Computed values

intermetallic YPt2In (space group Amm2) / DFT-r2SCAN / unscreened plasma energy of free electrons: 4.23 eV / least unscreened plasma energy over polarisations: 2.58 eV / lowest plasmon: 11.06 eV / plasmonic quality −ε1/ε2 at 633 nm: 0.32 / sunlight absorbed by an opaque piece: 40 % / daylight through a 10 nm film: 29 %
intermetallic ScNi2Al (space group P63/mmc) / DFT-r2SCAN / unscreened plasma energy of free electrons: 3.92 eV / least unscreened plasma energy over polarisations: 3.22 eV / lowest plasmon: 6.56 eV / sunlight absorbed by an opaque piece: 46 % / daylight through a 10 nm film: 30 % / width of hyperbolic range: 0.11 eV
SrPd3Ga9 (space group C2/m) / DFT-r2SCAN / unscreened plasma energy of free electrons: 4.45 eV / least unscreened plasma energy over polarisations: 4.20 eV / lowest plasmon: 13.96 eV / plasmonic quality −ε1/ε2 at 633 nm: 0.47 / sunlight absorbed by an opaque piece: 29 % / daylight through a 10 nm film: 16 %
intermetallic ZrCu4In (space group F-43m) / DFT-r2SCAN / unscreened plasma energy of free electrons: 3.80 eV / lowest plasmon: 13.80 eV / plasmonic quality −ε1/ε2 at 633 nm: 0.50 / sunlight absorbed by an opaque piece: 36 % / daylight through a 10 nm film: 19 % / mean interband ε2 from 800 to 2500 nm: 36
calcium aluminum germanide (CaAlGe) (space group Pnma) / DFT-r2SCAN / unscreened plasma energy of free electrons: 3.69 eV / least unscreened plasma energy over polarisations: 2.39 eV / lowest plasmon: 13.93 eV / sunlight absorbed by an opaque piece: 48 % / daylight through a 10 nm film: 27 % / width of hyperbolic range: 0.00 eV
intermetallic SrLa2Ag3 (space group P4/mmm) / DFT-r2SCAN / unscreened plasma energy of free electrons: 4.27 eV / least unscreened plasma energy over polarisations: 3.47 eV / lowest plasmon: 10.55 eV / plasmonic quality −ε1/ε2 at 633 nm: 0.34 / sunlight absorbed by an opaque piece: 42 % / daylight through a 10 nm film: 43 %
scandium iridium silicide (Sc2IrSi2) (space group P4/mbm) / DFT-r2SCAN / unscreened plasma energy of free electrons: 3.34 eV / least unscreened plasma energy over polarisations: 2.96 eV / lowest plasmon: 18.54 eV / sunlight absorbed by an opaque piece: 53 % / daylight through a 10 nm film: 28 % / width of hyperbolic range: 0.00 eV
Ca2Rh2GaSn3 (space group Cm) / DFT-r2SCAN / unscreened plasma energy of free electrons: 4.27 eV / least unscreened plasma energy over polarisations: 3.68 eV / lowest plasmon: 13.27 eV / plasmonic quality −ε1/ε2 at 633 nm: 0.01 / sunlight absorbed by an opaque piece: 44 % / daylight through a 10 nm film: 34 %
intermetallic Y3Mg2Au3Zn (space group Amm2) / DFT-r2SCAN / unscreened plasma energy of free electrons: 3.90 eV / least unscreened plasma energy over polarisations: 3.11 eV / lowest plasmon: 12.23 eV / plasmonic quality −ε1/ε2 at 633 nm: 0.20 / sunlight absorbed by an opaque piece: 37 % / daylight through a 10 nm film: 25 %
intermetallic La2Ni3RuSn4 (space group P-4m2) / DFT-r2SCAN / unscreened plasma energy of free electrons: 3.46 eV / least unscreened plasma energy over polarisations: 2.27 eV / lowest plasmon: 13.89 eV / plasmonic quality −ε1/ε2 at 633 nm: 0.17 / sunlight absorbed by an opaque piece: 45 % / daylight through a 10 nm film: 34 %
Sc3Pd2CuIn3 (space group P-62m) / DFT-r2SCAN / unscreened plasma energy of free electrons: 3.43 eV / least unscreened plasma energy over polarisations: 2.31 eV / lowest plasmon: 12.02 eV / plasmonic quality −ε1/ε2 at 633 nm: 0.14 / sunlight absorbed by an opaque piece: 42 % / daylight through a 10 nm film: 25 %
Zr2SnC MAX phase (space group P63/mmc) / DFT-r2SCAN / unscreened plasma energy of free electrons: 4.89 eV / least unscreened plasma energy over polarisations: 3.64 eV / lowest plasmon: 16.25 eV / sunlight absorbed by an opaque piece: 47 % / daylight through a 10 nm film: 26 % / width of hyperbolic range: 0.00 eV